Crystal, Space group, System, Functional, Remark, Result
"SiClF2* on Si-terminated TiSi2(021) (C49 phase, cell with a < c < b)", -, -, optB88-vdW//rev-vdW-DF2, the same calculation in rev-vdW-DF2 missed its lab check, "E_f (vs. HF(g), SiH4(g), HCl(g), H2(g)) -4.20 eV"
CHCO adsorbed on Ru(10-15), -, -, r²SCAN+rVV10//rev-vdW-DF2, the same calculation in rev-vdW-DF2 missed its lab check, "formation energy relative to CH4(g), H2O(g) and H2(g) 1.94 eV"
peroxide state of self-trapped holes (charge +2) in amorphous In-Ga oxide with cation ratio In:Ga = 2:1, -, "EF at the conduction band minimum, pristine-film reference, on atoms within a few Å of an O site with states at the VBM (original first shell: 1 Ga at 1.94 Å, 2 In at 2.14 and 2.14 Å)", HISS, "a learned potential made the glass; not checked against measurements, and a related check on crystals missed; one site in one model", energy of formation for charge state +2 3.37 eV
NH2* on Si-terminated PtSi(011) (setting with b < a < c), -, -, r²SCAN+rVV10//rev-vdW-DF2, the same calculation in rev-vdW-DF2 missed its lab check, "formation energy (reference species: NH3(g), H2(g)) -1.35 eV"
WHF5 adsorbate on W(110), -, -, rev-vdW-DF2, "this method missed its lab check; some starts fell apart, so it may be short-lived", "formation energy relative to W(s), HF(g) and H2(g) -4.25 eV"
H interstitial near SiO2 on polar-face 4H-SiC, -, "4.6 Å into the 4H-SiC from interface 1, the Si face, (0001), of 4H-SiC against SiO2, bonded to 1 C + 1 Si at charge +1, bonded to 3 Si at charge -1, Fermi level at the VBM of 4H-SiC, against H2 molecules", r²SCAN, one site in one model; not checked against measurements, formation energy for a defect charge of +1 0.91 eV; formation energy for a defect charge of 0 2.74 eV
MoH2(cyclo[CCHCHCHCH])Cp adsorbed on Mo(111), -, -, optB88-vdW//rev-vdW-DF2, the same calculation in rev-vdW-DF2 missed its lab check, "formation energy relative to Mo(s), CH4(g) and H2(g) 6.93 eV"
CH3CH2CH adsorbate on Rh(111), -, -, RPBE//rev-vdW-DF2, "the same calculation in rev-vdW-DF2 missed its lab check; some starts fell apart, so it may be short-lived", "formation energy (reference species: CH4(g), H2(g)) 2.69 eV"
oxygen interstitial in a-Ga2O3, -, "where, in charge state 0, a peroxide bond joins an O with 1.95 and 1.97 Å bonds to Ga and an O with 1.91 and 2.03 Å bonds to Ga, EF at the conduction band bottom, referenced to half the energy of O2", HISS, "a learned potential made the glass; not checked against measurements, and a related check on crystals missed; one site in one model", energy of formation for charge state 0 0.88 eV; energy of formation for charge state -2 -3.00 eV
O-vacancy defect in low-density a-InGaZnO4 (4.75 g cm⁻³), -, "site average, EF at the conduction-band edge, referenced to ½O2", DD-PBE0, a learned potential made the glass; not checked against measurements, energy of formation for charge state +2 5.52 eV; energy of formation for charge state 0 3.41 eV
cyclic C(CH2CH3)CH2CH2CHCH adsorbed on the Ni(111) surface, -, -, r²SCAN+rVV10//rev-vdW-DF2, the same calculation in rev-vdW-DF2 missed its lab check, "formation energy (reference species: CH4(g), H2(g)) 5.74 eV"
OH/CoAl(110) with mixed Al/Co termination, -, -, optB88-vdW//rev-vdW-DF2, the same calculation in rev-vdW-DF2 missed its lab check, "formation energy (reference species: H2O(g), H2(g)) -0.92 eV"
CH3CH(CH3)NC(CH2)NCH(CH3)CH3/CoSi2(111) (Si-terminated), -, -, RPBE//rev-vdW-DF2, the same calculation in rev-vdW-DF2 missed its lab check, "formation energy relative to CH4(g), NH3(g) and H2(g) 9.33 eV"
F interstitial in 5:1:3 (In:Ga:Zn) amorphous In-Ga-Zn oxide, -, "site where it relaxes to a fluoride ion in charge state -1, d(F–In) = 2.23, 2.26 Å, d(F–Zn) = 2.24 Å, EF = E_CBM, μ_F = ½E(F2)", r²SCAN, a learned potential made the glass; not checked against measurements; one site in one model, energy of formation for charge state -1 -2.86 eV
Ni(cyclo[CCHCHCHCH])(NO) adsorbed on Al/Ni-terminated NiAl(110), -, -, optB88-vdW//rev-vdW-DF2, the same calculation in rev-vdW-DF2 missed its lab check, "formation energy referenced to solid Ni and gas-phase CH4, NH3, H2O and H2 7.86 eV"
N_O in amorphous In-Ga-Zn-O (In:Ga:Zn = 1:4:1), -, "mean over sites, EF = Ec, versus ½N2 and ½O2", HSE06, "a learned potential made the glass; not checked against measurements, and a related check on crystals missed; a single hole may be bound too weakly", energy of formation for charge state 0 4.64 eV
Ta4N3, I4/mmm, "neutral Ta vacancy, an ordered alloy, rich limits set by the pure elements or spontaneous vacancies, ignoring other compounds", RPBE on r²SCAN geometries, not checked against measurements, energy of formation at Ta-rich chemical potentials 0.09 eV; energy of formation at N-rich chemical potentials 0.00 eV
Ga vacancy near the interface of Al2O3 on GaN(0001), -, "6.1 Å into the GaN from interface 1, the Ga face, (0001), of GaN against Al2O3, at a site bonded to 4 N, Fermi level at the VBM of GaN, against α-Ga", HSE06, one site in one model; a broken-symmetry spin state; a hybrid's energy for a metal is a doubtful reference; not checked against measurements, formation energy for a defect charge of +1 7.19 eV
Co(CH2CCH2) adsorbate on Co(0001), -, -, RPBE//rev-vdW-DF2, the same calculation in rev-vdW-DF2 missed its lab check, "formation energy relative to Co(s), CH4(g) and H2(g) 5.02 eV"
Ta(HI)NI on N-terminated ε-TaN(10-11), -, -, optB88-vdW//rev-vdW-DF2, "the same calculation in rev-vdW-DF2 missed its lab check; some starts fell apart, so it may be short-lived", "E_f (vs. Ta(s), HI(g), NH3(g), H2(g)) -4.17 eV"
COH adsorbate on Ir(211), -, -, optB88-vdW//rev-vdW-DF2, the same calculation in rev-vdW-DF2 missed its lab check, "formation energy relative to CH4(g), H2O(g) and H2(g) 0.70 eV"
Al(C2H5)(CH3)/Al3Ti(110) (Al-terminated), -, -, r²SCAN+rVV10//rev-vdW-DF2, "the same calculation in rev-vdW-DF2 missed its lab check; some starts fell apart, so it may be short-lived", "formation energy relative to Al(s), CH4(g) and H2(g) 1.33 eV"
"SiI2OC(CH3)(CHC(CH3)(O)) on NiSi2(111), Si termination", -, -, rev-vdW-DF2, this method missed its lab check, "ΔE_form against gas-phase CH4, H2O, SiH4, HI and H2 1.21 eV"
N_O in amorphous In-Ga-Zn-O (In:Ga:Zn = 1:3:2), -, "O site originally coordinated by two Ga (1.84, 1.85 Å) and one Zn (1.99 Å), Fermi level at the CBM, referenced to ½N2 and ½O2", HISS, "a learned potential made the glass; not checked against measurements, and a related check on crystals missed; a single hole may be bound too weakly; one site in one model", energy of formation for charge state 0 4.60 eV
cyclo[CH2CH2CH2CHCH2CH2CHCH] adsorbed on Al-terminated θ-CuAl2(001), -, -, RPBE//rev-vdW-DF2, the same calculation in rev-vdW-DF2 missed its lab check, "formation energy (reference species: CH4(g), H2(g)) 8.75 eV"
Ni(CH2CHCH2)(CH2CHCH)/NiSi(111) with mixed Ni/Si termination, -, -, RPBE//rev-vdW-DF2, the same calculation in rev-vdW-DF2 missed its lab check, "formation energy relative to Ni(s), CH4(g) and H2(g) 5.86 eV"
CNH adsorbed on Al-terminated γ-TiAl(110), -, -, optB88-vdW//rev-vdW-DF2, the same calculation in rev-vdW-DF2 missed its lab check, "formation energy relative to CH4(g), NH3(g) and H2(g) 1.09 eV"
interstitial fluorine in amorphous indium zinc oxide (In:Zn = 5:1), -, "site of a threefold-coordinated fluoride anion at charge -1, F–In distances of 2.12, 2.19 and 2.35 Å, Fermi energy at the conduction band edge, with respect to ½F2", HSE06, a learned potential made the glass; not checked against measurements; one site in one model, energy of formation for charge state -1 -3.13 eV
Cl_O in amorphous In-Ga-Zn-O (In:Ga:Zn = 2:2:1), -, "mean over sites, EF = Ec, versus ½Cl2 and ½O2", HISS, "a learned potential made the glass; not checked against measurements; some of its traps are shallow in r2SCAN, and may ionise in a larger cell", energy of formation for charge state -1 3.05 eV
CH3C(CH)O adsorbate on Cu(111), -, -, optB88-vdW//rev-vdW-DF2, the same calculation in rev-vdW-DF2 missed its lab check, "formation energy relative to CH4(g), H2O(g) and H2(g) 3.43 eV"
Ti(NH3)I4/TiN(100) with mixed N/Ti termination, -, -, RPBE//rev-vdW-DF2, the same calculation in rev-vdW-DF2 missed its lab check, "E_f (vs. Ti(s), HI(g), NH3(g), H2(g)) -6.55 eV"
Al(CH3CH(CH2)CH3)2Cp adsorbed on Al-terminated Al3Ta(110), -, -, r²SCAN+rVV10//rev-vdW-DF2, "the same calculation in rev-vdW-DF2 missed its lab check; some starts fell apart, so it may be short-lived", "formation energy relative to gas-phase Al(CH3CH(CH2)CH3)2Cp -1.14 eV; formation energy relative to Al(s), CH4(g) and H2(g) 11.12 eV"